DFT results

| Crystal | Case | Method | Remark | Bonded Ru–O distance [angstrom] | Shortest Ru–Ru bond length [angstrom] | Longest Ru–Ru bond length [angstrom] | Substrate–adsorbate bond distance d(Ru–I) [angstrom] |
|---|---|---|---|---|---|---|---|
| Ru(0001) slab with an ordered (2×2) overlayer of O adatoms in threefold hcp positions (¼ monolayer) | surface Ru atom (bonded to O and 9 Ru, and to I of the adsorbate; 1.1 Å below the adsorbate-free surface's top heavy atom; one of 3 alike) beside intact adsorbed TiI4, adsorbed at an areal density of 0.99/nm² | r2SCAN+rVV10 | partly dissociated, with a bond stretched by over 18%; at best metastable, as a reacted form is lower; a bond of the surface opens | 2.02 | 2.59 | 2.81 | 2.74 |